Simulation summary

Q: What does HSE06 on r2SCAN geometries give for a Ga atom (neighbours O at 1.82, 1.84, 1.87 and 1.88 Å; nearest metal Ga at 3.08 Å; 4.75 Å from the defect) at an O vacancy (charge +1; the missing O was bonded to 1 Ga and 2 Zn; nearest metals Ga at 1.9 Å, Zn at 2.3 Å, Zn at 2.3 Å, Zn at 3.1 Å and In at 3.7 Å) in low-density amorphous InGaZnO4 (5.24 g/cm³) (remark: not checked against measurements; a learned potential made the glass; this method's Ga and In couplings were 30 to 70% too small in two measured radicals; the isotropic part lacks core polarization; this form is never the stable one in HSE06)?
A: The ⁶⁹Ga Fermi-contact hyperfine constant is 109 MHz, the principal value of A(⁶⁹Ga) with the smallest magnitude is 104 MHz, the intermediate-magnitude principal value of the ⁶⁹Ga hyperfine tensor is 105 MHz and the ⁶⁹Ga HFC tensor principal value of greatest magnitude is 118 MHz.

Q: What does HSE06 on r2SCAN geometries give for a Ga atom (neighbours O at 1.84, 1.85, 1.90 and 2.28 Å; nearest metal Ga at 2.96 Å; 2.5 Å from the defect) with the most spin in its sphere at an O vacancy (charge +1; the missing O was bonded to 2 Ga and 1 Zn; nearest metals Ga at 1.7 Å, Ga at 2.5 Å, Zn at 2.8 Å, Ga at 3.4 Å and Ga at 3.6 Å) in gallium zinc oxide (amorphous, 5 Ga per 1 Zn) (remark: not checked against measurements; a learned potential made the glass; it may ionize in a larger cell; this method's Ga and In couplings were 30 to 70% too small in two measured radicals; the isotropic part lacks core polarization; this form is never the stable one in HSE06)?
A: The ⁶⁹Ga Fermi-contact hyperfine constant is 1729 MHz, the principal value of A(⁶⁹Ga) with the smallest magnitude is 1686 MHz, the intermediate-magnitude principal value of the ⁶⁹Ga hyperfine tensor is 1687 MHz and the ⁶⁹Ga HFC tensor principal value of greatest magnitude is 1813 MHz.

Task: estimate the LAK on r2SCAN geometries result for a Ga atom (neighbours O at 1.81, 1.84, 1.89, 2.01 and 2.34 Å; nearest metal Zn at 2.86 Å; 4.71 Å from the defect) at an O vacancy (charge +1; the missing O was bonded to 2 Ga and 1 Zn; nearest metals Ga at 1.4 Å, Ga at 1.8 Å, Zn at 2.6 Å, Ga at 3.5 Å and Zn at 3.6 Å) in gallium zinc oxide (amorphous, 2 Ga per 1 Zn) (remark: not checked against measurements; a learned potential made the glass; the isotropic part lacks core polarization; this form is never the stable one in HSE06).
Answer: ⁶⁹Ga Fermi-contact hyperfine constant 64.5 MHz, principal value of A(⁶⁹Ga) with the smallest magnitude 61.0 MHz, intermediate-magnitude principal value of the ⁶⁹Ga hyperfine tensor 61.1 MHz and ⁶⁹Ga HFC tensor principal value of greatest magnitude 71.5 MHz

Q: What does LAK on r2SCAN geometries give for a Ga atom (neighbours O at 1.84, 1.84, 1.85 and 1.85 Å; nearest metal Ga at 3.00 Å; 4.59 Å from the defect) at an O vacancy (charge +1; the missing O was bonded to 3 Ga; nearest metals Ga at 1.7 Å, Ga at 1.8 Å, Ga at 2.1 Å, Ga at 3.1 Å and Ga at 3.1 Å) in amorphous Ga2O3 (remark: not checked against measurements; a learned potential made the glass; the isotropic part lacks core polarization; this form is never the stable one in HSE06)?
A: The ⁶⁹Ga Fermi-contact hyperfine constant is 122 MHz, the principal value of A(⁶⁹Ga) with the smallest magnitude is 119 MHz, the intermediate-magnitude principal value of the ⁶⁹Ga hyperfine tensor is 119 MHz and the ⁶⁹Ga HFC tensor principal value of greatest magnitude is 128 MHz.